First-principles data

crystal	symmetry	theory	heat of formation [eV/atom]
CuGeAsS	No. 29	r2SCAN+rVV10	-0.24
ZrTi2N2	No. 164	r²SCAN	-1.54
Ho2Ni2Cd3	No. 65	r²SCAN	-0.37
CaHfGeO5	No. 15	r²SCAN	-3.01
Th3UN6	No. 148	r²SCAN	-1.83
Co4NiCd5	P4/mmm	r²SCAN	0.28
Nb3O	No. 167	r²SCAN	-0.97
spinel MnGa2O4	-	r2SCAN+U	-2.17
Ti4Mn3Rh	Pmmm	r²SCAN	-0.34
Zr5Al2C3	No. 166	r²SCAN	-0.81
NiAuSn2	No. 164	r2SCAN+rVV10	-0.21
SrLaMgTaO6	No. 4	HSE06	-3.22
Er6YS8	Fm-3m	r2SCAN+rVV10	-2.35
Pr3Be4Si4	No. 71	r²SCAN	-0.54
Ti6IrGa	No. 200	r²SCAN	-0.47
CoNbO4	No. 12	r²SCAN	-2.20